Calculated properties

Within r²SCAN, Dy2PCl2 [P-3m1, #164] is found to have a width of the transparency window above the lowest plasmon of 0.59 eV, a width of the spectral range with hyperbolic behavior of 1.46 eV, a metric chroma (C*) of 21, a CIE L* of 47, an a* of -5 and a b* (yellowness/blueness) of -21.
Within r²SCAN, BaSeF [C2/m] is found to have a width of the transparency window above the lowest plasmon of 0.49 eV, a width of the spectral range with hyperbolic behavior of 1.84 eV, a metric chroma (C*) of 56, a CIE L* of 53, an a* of 42 and a b* (yellowness/blueness) of 37.
Within r²SCAN, the lithium calcium scandium oxide Li2Ca6Sc4O11 [R-3m, #166] is found to have a width of the transparency window above the lowest plasmon of 0.00 eV, a width of the spectral range with hyperbolic behavior of 0.03 eV, a metric chroma (C*) of 30, a CIE L* of 35, an a* of 23 and a b* (yellowness/blueness) of 18.
Within r²SCAN, the Li-Zn-Sn compound LiZnSn [F-43m, #216] is found to have a width of the transparency window above the lowest plasmon of 0.00 eV, a width of the spectral range with hyperbolic behavior of 0.00 eV, a metric chroma (C*) of 53, a CIE L* of 78, an a* of 22 and a b* (yellowness/blueness) of 49.
Within r²SCAN, the calcium thorium phosphide Ca2Th3P4 [R-3m, #166] is found to have a width of the transparency window above the lowest plasmon of 0.00 eV, a width of the spectral range with hyperbolic behavior of 0.00 eV, a metric chroma (C*) of 4, a CIE L* of 56, an a* of -4 and a b* (yellowness/blueness) of -2.
Bi4Y2Nd4Sr2O6Te [I4/mmm, #139] was studied in r²SCAN, where its width of the transparency window above the lowest plasmon equals 0.35 eV, its width of the spectral range with hyperbolic behavior equals 1.69 eV, its metric chroma (C*) equals 33, its a* equals 32, its b* (yellowness/blueness) equals -5 and its lowest plasma energy ħω_p over all polarisations equals 0.08 eV.
HfGaNBr [Pmmn, #59] was studied in r²SCAN+rVV10, where its width of the transparency window above the lowest plasmon equals 0.00 eV, its width of the spectral range with hyperbolic behavior equals 2.17 eV, its metric chroma (C*) equals 30, its CIE L* equals 71, its a* equals 7 and its b* (yellowness/blueness) equals 29.
Within r²SCAN, TaKO2F [P3_121, #152] is found to have a width of the transparency window above the lowest plasmon of 2.93 eV, a width of the spectral range with hyperbolic behavior of 0.00 eV, a metric chroma (C*) of 64, a CIE L* of 72, an a* of 4 and a b* (yellowness/blueness) of 64.
RbTe2 [I4/mmm] was studied in r²SCAN, where its width of the transparency window above the lowest plasmon equals 0.18 eV, its width of the spectral range with hyperbolic behavior equals 3.72 eV, its metric chroma (C*) equals 0.0, its CIE L* equals 86, its a* equals 0.00 and its b* (yellowness/blueness) equals 0.0.
Within r²SCAN+rVV10, Nb3TiAg8Sr3O13 [P4/n, #85] is found to have a width of the transparency window above the lowest plasmon of 0.07 eV, a width of the spectral range with hyperbolic behavior of 1.07 eV, a metric chroma (C*) of 19, a CIE L* of 61, an a* of 16 and a b* (yellowness/blueness) of 11.
Within r²SCAN, the Li-Au-Sn compound Li3Au2Sn2 [P-4m2, #115] is found to have a width of the transparency window above the lowest plasmon of 0.00 eV, a width of the spectral range with hyperbolic behavior of 0.00 eV, a metric chroma (C*) of 46, a CIE L* of 91, an a* of -11 and a b* (yellowness/blueness) of 44.
Within r²SCAN, the Na-Bi compound NaBi3 [P4/mmm, #123] is found to have a width of the transparency window above the lowest plasmon of 0.15 eV, a width of the spectral range with hyperbolic behavior of 0.35 eV, a metric chroma (C*) of 1, a CIE L* of 96, an a* of 0.00 and a b* (yellowness/blueness) of 1.
Within r²SCAN, Cu5S2Cl3 [C2] is found to have a width of the transparency window above the lowest plasmon of 0.29 eV, a width of the spectral range with hyperbolic behavior of 0.00 eV, a metric chroma (C*) of 17, a CIE L* of 37, an a* of -6 and a b* (yellowness/blueness) of 16.
Within r²SCAN, Sc3S4 [Cmmm] is found to have a width of the transparency window above the lowest plasmon of 1.24 eV, a width of the spectral range with hyperbolic behavior of 0.11 eV, a metric chroma (C*) of 18, a CIE L* of 48, an a* of -3 and a b* (yellowness/blueness) of -18.
BaHg [Pm-3m] was studied in r²SCAN+rVV10, where its width of the transparency window above the lowest plasmon equals 0.00 eV, its width of the spectral range with hyperbolic behavior equals 0.00 eV, its metric chroma (C*) equals 6, its CIE L* equals 83, its a* equals 0.00 and its b* (yellowness/blueness) equals -6.
Ag2Ba3Li2KPo2Te6 [Cmm2, #35] was studied in r²SCAN+rVV10, where its width of the transparency window above the lowest plasmon equals 0.60 eV, its width of the spectral range with hyperbolic behavior equals 1.70 eV, its metric chroma (C*) equals 31, its CIE L* equals 48, its a* equals 31 and its b* (yellowness/blueness) equals -4.
Within r²SCAN, Li2Ca3Sc4O8 [P-3m1] is found to have a width of the transparency window above the lowest plasmon of 2.84 eV, a width of the spectral range with hyperbolic behavior of 0.90 eV, a metric chroma (C*) of 20, a CIE L* of 87, an a* of -13 and a b* (yellowness/blueness) of 16.
Within r²SCAN, the barium gallium bismuth phosphide Ba2GaBi2P2 [Cccm, #66] is found to have a width of the transparency window above the lowest plasmon of 0.00 eV, a width of the spectral range with hyperbolic behavior of 1.62 eV, a metric chroma (C*) of 24, a CIE L* of 64, an a* of 19 and a b* (yellowness/blueness) of 14.
Within r²SCAN, the calcium scandium oxide Ca3Sc4O8 [P4_332, #212] is found to have a width of the transparency window above the lowest plasmon of 3.36 eV, a width of the spectral range with hyperbolic behavior of 0.00 eV, a metric chroma (C*) of 44, a CIE L* of 24, an a* of 44 and a b* (yellowness/blueness) of 4.
ordered BaTa0.5Nb0.5O3 [Fm-3m, #225] was studied in r²SCAN, where its width of the transparency window above the lowest plasmon equals 0.00 eV, its metric chroma (C*) equals 42, its CIE L* equals 40, its a* equals 36, its b* (yellowness/blueness) equals 22 and its lowest plasma energy ħω_p over all polarisations equals 1.49 eV.
Within r²SCAN, the Na-Ca-Pd compound Na7Ca2Pd [P4/nmm, #129] is found to have a width of the transparency window above the lowest plasmon of 0.05 eV, a width of the spectral range with hyperbolic behavior of 0.00 eV, a metric chroma (C*) of 6, a CIE L* of 95, an a* of -1 and a b* (yellowness/blueness) of 6.
Within r²SCAN, Na4Li7MgSn4 [P-43m] is found to have a width of the transparency window above the lowest plasmon of 0.00 eV, a width of the spectral range with hyperbolic behavior of 0.00 eV, a metric chroma (C*) of 28, a CIE L* of 57, an a* of -3 and a b* (yellowness/blueness) of -27.
Within r²SCAN, TaHf3C2N2 [R-3m, #166] is found to have a width of the transparency window above the lowest plasmon of 0.00 eV, a width of the spectral range with hyperbolic behavior of 0.00 eV, a metric chroma (C*) of 55, a CIE L* of 86, an a* of 0.00 and a b* (yellowness/blueness) of 55.
LaSm2Th4N7 [P1] was studied in r²SCAN, where its width of the transparency window above the lowest plasmon equals 0.47 eV, its width of the spectral range with hyperbolic behavior equals 0.00 eV, its metric chroma (C*) equals 55, its CIE L* equals 41, its a* equals 55 and its b* (yellowness/blueness) equals -4.
the lutetium nickel oxide LuNi2O4 [Fd-3m, #227] was studied in r²SCAN, where its width of the transparency window above the lowest plasmon equals 0.33 eV, its width of the spectral range with hyperbolic behavior equals 0.00 eV, its metric chroma (C*) equals 5, its CIE L* equals 46, its a* equals -3 and its b* (yellowness/blueness) equals -4.
Within r²SCAN, ZnSb3O8 [P-42_1m, #113] is found to have a width of the transparency window above the lowest plasmon of 0.16 eV, a width of the spectral range with hyperbolic behavior of 0.38 eV, a metric chroma (C*) of 12, a CIE L* of 32, an a* of 9 and a b* (yellowness/blueness) of -8.
Within r²SCAN, the barium tantalum molybdenum oxide Ba2TaMoO6 [P4/mmm, #123] is found to have a width of the transparency window above the lowest plasmon of 0.73 eV, a width of the spectral range with hyperbolic behavior of 0.46 eV, a metric chroma (C*) of 70, a CIE L* of 77, an a* of -9 and a b* (yellowness/blueness) of 69.
Within r²SCAN+rVV10, the rubidium silver oxide Rb11Ag3O5 [R3m, #160] is found to have a width of the transparency window above the lowest plasmon of 1.03 eV, a width of the spectral range with hyperbolic behavior of 1.29 eV, a metric chroma (C*) of 17, a CIE L* of 31, an a* of 13 and a b* (yellowness/blueness) of -10.
the strontium lanthanum oxide Sr3LaO4 [Pm-3m, #221] was studied in r²SCAN, where its width of the transparency window above the lowest plasmon equals 0.32 eV, its width of the spectral range with hyperbolic behavior equals 0.00 eV, its metric chroma (C*) equals 24, its CIE L* equals 30, its a* equals -6 and its b* (yellowness/blueness) equals 23.
Within r²SCAN, the Ca-Pt-Bi compound CaPtBi [F-43m, #216] is found to have a width of the transparency window above the lowest plasmon of 0.00 eV, a width of the spectral range with hyperbolic behavior of 0.00 eV, a metric chroma (C*) of 14, a CIE L* of 62, an a* of 2 and a b* (yellowness/blueness) of -14.
Within r²SCAN, the cesium copper sulfide CsCu3S3 [Pm-3n, #223] is found to have a width of the transparency window above the lowest plasmon of 0.00 eV, a width of the spectral range with hyperbolic behavior of 0.00 eV, a metric chroma (C*) of 16, a CIE L* of 32, an a* of 7 and a b* (yellowness/blueness) of -15.
the strontium lanthanum oxide Sr2LaO3 [P-3m1, #164] was studied in r²SCAN+rVV10, where its width of the transparency window above the lowest plasmon equals 0.41 eV, its width of the spectral range with hyperbolic behavior equals 0.83 eV, its metric chroma (C*) equals 47, its CIE L* equals 47, its a* equals 39 and its b* (yellowness/blueness) equals 27.